Computed values

Calculations on Pt substituting for Al in RuAl2 (Fddd) (1 in 16) with GGA-PBEsol yield a substitution energy of 1.5 eV.
Calculations on a substitutional Ag impurity at the Au site in AuMg₃ (P31m, #157) (1-in-18 replacement) with HSE yield a substitution energy of 1.2 eV.
With r2SCAN+SOC, we obtain for a substitutional Sb impurity at the As site in SnRh₂BaAs (I4mm, #107) (1-in-5 replacement) (remark: doubtful: it includes the strain energy of another functional's geometry) a substitution energy of 0.6 eV.
Calculations on Cd substituting for Pd (next to 7 Ga, 1 Hf and 6 Pd) in HfPd3Ga2 (P-3m1) (1 in 18) with r²SCAN yield a substitution energy of 1.4 eV.